Compound; Space group; System; Method; Formation energy [eV atom⁻¹]
CaPd6TiSe2S6; R-3; -; DFT-r2SCAN; -0.78
CoIr2S5; P21/m; non-spin-polarized; r2SCAN+rVV10; -0.46
Ag4WO5; P4212; -; DFT-HSE06; -0.89
Sn2Si; P-3m1; -; DFT-r2SCAN; 0.21
CuAu3TeSe; R3m; -; HSE06+D3; 0.17
Na2OsF7; P-3; -; DFT-r2SCAN; -2.44
Tl2InTaS5; Pc; -; DFT-r2SCAN; -0.81
Pt2O2(SeO3); P21/m; -; r2SCAN+rVV10; -0.58